formula & symmetry & method & result \\
\hline
Mg$_3$WN$_4$ & Pmn2$_1$ & DD-r2SCANH with spin-orbit coupling & offset of the lowest direct gap above the band gap computed with DD-r²SCANH 0.08 eV \\
Ru$_8$Al$_4$Ge$_3$Si$_6$ & C2/c & r2SCAN meta-GGA & ρ 7.32 g/cm3; cohesion energy 5.56 eV/atom \\
RaSiI & I-4 & r2SCAN meta-GGA & B$_0$ 13 GPa \\
CsTeO$_2$F & Cm & r2SCAN+rVV10 & B$_0$ 27 GPa \\